Computed values

1. Ge13Sb57Se30 glass: r²SCAN+rVV10 (remark: a learned potential made the glass) harmonic c_V at 100 K 0.188 J g⁻¹ K⁻¹, harmonic c_V at 150 K 0.215 J g⁻¹ K⁻¹, harmonic c_V at 200 K 0.226 J g⁻¹ K⁻¹, harmonic c_V at 250 K 0.232 J g⁻¹ K⁻¹, harmonic c_V at room temperature 0.235 J g⁻¹ K⁻¹, harmonic c_V at 400 K 0.239 J g⁻¹ K⁻¹
2. Ge32As29Se39 glass: r²SCAN+rVV10 (remark: a learned potential made the glass) harmonic c_V at 500 K 0.322 J g⁻¹ K⁻¹, harmonic c_V at 600 K 0.324 J g⁻¹ K⁻¹
3. Ag24Si10Sb13Se53 glass: r²SCAN+rVV10 (remark: a learned potential made the glass) harmonic c_V at 500 K 0.283 J g⁻¹ K⁻¹, harmonic c_V at 600 K 0.285 J g⁻¹ K⁻¹
4. Si40B46C14 glass (at.%, 2.492 g/cm3): r²SCAN+rVV10 (remark: a learned potential made the glass) harmonic c_V at 500 K 1.14 J g⁻¹ K⁻¹, harmonic c_V at 600 K 1.21 J g⁻¹ K⁻¹
5. (PbO)0.4(TeO2)0.6 glass: r²SCAN+rVV10 (remark: a learned potential made the glass) harmonic c_V at 100 K 0.165 J g⁻¹ K⁻¹, harmonic c_V at 150 K 0.212 J g⁻¹ K⁻¹, harmonic c_V at 200 K 0.245 J g⁻¹ K⁻¹, harmonic c_V at 250 K 0.269 J g⁻¹ K⁻¹, harmonic c_V at room temperature 0.287 J g⁻¹ K⁻¹, harmonic c_V at 400 K 0.310 J g⁻¹ K⁻¹
6. HfO1.021N0.653 glass: r²SCAN+rVV10 (remark: a learned potential made the glass) harmonic c_V at 100 K 0.108 J g⁻¹ K⁻¹, harmonic c_V at 150 K 0.157 J g⁻¹ K⁻¹, harmonic c_V at 200 K 0.196 J g⁻¹ K⁻¹, harmonic c_V at 250 K 0.225 J g⁻¹ K⁻¹, harmonic c_V at room temperature 0.247 J g⁻¹ K⁻¹, harmonic c_V at 400 K 0.275 J g⁻¹ K⁻¹
7. Si0.59Al0.41O0.77N0.683 glass: r²SCAN+rVV10 (remark: a learned potential made the glass) harmonic c_V at 100 K 0.202 J g⁻¹ K⁻¹, harmonic c_V at 150 K 0.362 J g⁻¹ K⁻¹, harmonic c_V at 200 K 0.506 J g⁻¹ K⁻¹, harmonic c_V at 250 K 0.630 J g⁻¹ K⁻¹, harmonic c_V at room temperature 0.732 J g⁻¹ K⁻¹, harmonic c_V at 400 K 0.882 J g⁻¹ K⁻¹
8. amorphous Ga65Zn35 oxide: r²SCAN+rVV10 (remark: a learned potential made the glass) harmonic c_V at 100 K 0.219 J g⁻¹ K⁻¹, harmonic c_V at 150 K 0.317 J g⁻¹ K⁻¹, harmonic c_V at 200 K 0.392 J g⁻¹ K⁻¹, harmonic c_V at 250 K 0.450 J g⁻¹ K⁻¹, harmonic c_V at room temperature 0.492 J g⁻¹ K⁻¹, harmonic c_V at 400 K 0.547 J g⁻¹ K⁻¹
9. (ZnO)0.632(SnO2)0.332(Al2O3)0.036 glass: r²SCAN+rVV10 (remark: a learned potential made the glass) harmonic c_V at 100 K 0.200 J g⁻¹ K⁻¹, harmonic c_V at 150 K 0.290 J g⁻¹ K⁻¹, harmonic c_V at 200 K 0.360 J g⁻¹ K⁻¹, harmonic c_V at 250 K 0.412 J g⁻¹ K⁻¹, harmonic c_V at room temperature 0.449 J g⁻¹ K⁻¹, harmonic c_V at 400 K 0.496 J g⁻¹ K⁻¹
10. (SiO2)0.635(Na2O)0.176(ZrO2)0.188 glass: r²SCAN+rVV10 (remark: a learned potential made the glass) harmonic c_V at 500 K 0.861 J g⁻¹ K⁻¹, harmonic c_V at 600 K 0.904 J g⁻¹ K⁻¹
11. amorphous Ti36Ta26Y20Zr18 oxide: r²SCAN+rVV10 (remark: a learned potential made the glass) harmonic c_V at 500 K 0.511 J g⁻¹ K⁻¹, harmonic c_V at 600 K 0.530 J g⁻¹ K⁻¹
12. non-crystalline Fe53Co33Y14: r²SCAN (remark: a learned potential made the glass) harmonic c_V at 100 K 0.240 J g⁻¹ K⁻¹, harmonic c_V at 150 K 0.313 J g⁻¹ K⁻¹, harmonic c_V at 200 K 0.348 J g⁻¹ K⁻¹, harmonic c_V at 250 K 0.367 J g⁻¹ K⁻¹, harmonic c_V at room temperature 0.378 J g⁻¹ K⁻¹, harmonic c_V at 400 K 0.389 J g⁻¹ K⁻¹
13. Sn15Te85 glass: r²SCAN+rVV10 (remark: a learned potential made the glass) harmonic c_V at 100 K 0.171 J g⁻¹ K⁻¹, harmonic c_V at 150 K 0.184 J g⁻¹ K⁻¹, harmonic c_V at 200 K 0.190 J g⁻¹ K⁻¹, harmonic c_V at 250 K 0.192 J g⁻¹ K⁻¹, harmonic c_V at room temperature 0.194 J g⁻¹ K⁻¹, harmonic c_V at 400 K 0.195 J g⁻¹ K⁻¹
14. (ZnO)0.617(SnO2)0.319(Ga2O3)0.064 glass: r²SCAN+rVV10 (remark: a learned potential made the glass) harmonic c_V at 500 K 0.513 J g⁻¹ K⁻¹, harmonic c_V at 600 K 0.528 J g⁻¹ K⁻¹
15. amorphous Si66Al34 oxynitride with 60% N: r²SCAN+rVV10 (remark: a learned potential made the glass) harmonic c_V at 500 K 0.975 J g⁻¹ K⁻¹, harmonic c_V at 600 K 1.04 J g⁻¹ K⁻¹
16. amorphous Sn44Al35In21 oxide: r²SCAN+rVV10 (remark: a learned potential made the glass) harmonic c_V at 500 K 0.524 J g⁻¹ K⁻¹, harmonic c_V at 600 K 0.544 J g⁻¹ K⁻¹